Calculated properties

Within CCSD(T)//ωB97X-D3(BJ), dissociative electron capture by gaseous IrCl2Br to give IrClBr⁻ and atomic chlorine (remark: not checked against measurements) is found to have a thermochemical threshold energy at 0 K of -0.64 eV. Within r2SCAN+rVV10, hydroxylated wz-ZnO(0001) with a bridging OH density of 5.6 nm⁻², after 3.7 nm⁻² of the OH were replaced by Cl (1.08 nm² slab cell) (remark: the polar slab has an unscreened field) is found to have a mean Bader charge before the modification (surface Zn bonded to 1 Cl of the added atoms) of 1.30 e, a mean Bader charge after the modification (surface Zn bonded to 1 Cl of the added atoms) of 1.28 e, a mean length of the intact back bonds to O before the modification (surface Zn bonded to 1 Cl of the added atoms) of 1.980 Å and a mean length of the intact back bonds to O after the modification (surface Zn bonded to 1 Cl of the added atoms) of 1.979 Å.